{"compound": "CuS", "space_group": "P6_3mc, No. 186", "method": "GGA-PBE", "stiffness matrix element C13 [GPa]": 64.71, "stiffness matrix element C33 [GPa]": 133.6, "stiffness matrix element C44 [GPa]": 16.14}
{"compound": "Ti5Te2Se2", "space_group": "C2/m, No. 12", "system": "-3.6% biaxial strain in the (100) plane, other dimensions held", "method": "GGA-PBEsol", "average nearest-neighbor distance [angstrom]": 2.569, "shortest Te–neighbor distance in the first coordination shell [angstrom]": 2.710, "longest Te bond length in the first coordination shell [angstrom]": 2.905}